First-principles data

When Be_In in rock salt indium monoselenide (Fm-3m, No. 225) (on 1 of 16 sublattice sites) is calculated with r2SCAN, the DOS within ~0.4 eV of EF is 0.382 states/eV per atom.
When the (010) surface of CsInBr3 (P-1) (15.0 Å film) is calculated with PBEsol, the theoretical Eg^dir is 2.782 eV.
We ran MACE-MPA-0+D3(BJ) (machine-learned potential) on Si_As (site 1 of 2) in ordered AlAs0.6Sb0.4 (Cm, No. 8) (on 1 of 15 sublattice sites) and found that its ΔE_sub is 1.51 eV.
We ran r2SCAN on Li_Ta in beta-TaNO (on 1 of 8 sublattice sites) and found that its ΔE_sub is 6.99 eV.
We ran r2SCAN on the (10-10) surface of La3PdSn3Ge2 (P-62m) (6.6 Å film) and found that its ⟨dNN⟩ is 2.883 Å, its film thickness (nucleus to nucleus) is 5.101 Å and its shortest interatomic contact is 2.736 Å.
We ran r2SCAN on Fe_Ga (site 1 of 3) in ordered Ga0.875Al0.125As (Fmm2, No. 42) (on 1 of 21 sublattice sites) and found that its net μ_spin per cell is 5 Bohr magnetons and its largest local spin magnetic moment μ_spin is 3.594 Bohr magnetons.
We ran r2SCAN+D3(BJ) on Y6S3Te5Se (Cm, No. 8) and found that its ρ_calc is 4.883 g/cm³, its ⟨dNN⟩ is 2.858 Å, its unit-cell parameter a is 7.321 Å, its lattice parameter b is 12.68 Å, its cell length c is 10.16 Å and its lattice parameter β (conventional cell) is 103.9 degrees.
We ran PBEsol on Pt_Cu (next to 3 Ca and 6 Mg) in CaMgCu (P31m, No. 157) (on 1 of 18 sublattice sites) and found that its DOS within ~0.4 eV of EF is 0.601 states/eV per atom.